DFT results

[r²SCAN] HfMoC (space group P31m) (remark: doubtful): e-ph resistivity at 300 K (I ∥ ab) = 100.0 μΩ·cm, c-axis ρe-ph at 300 K = 111.2 μΩ·cm, λep = 0.447, electron MFP at 300 K = 2.896 nm
[HISS] Hf2AgIn (space group P4/mmm) (remark: without LO-TO splitting): highest optical phonon frequency at Γ = 160 cm⁻¹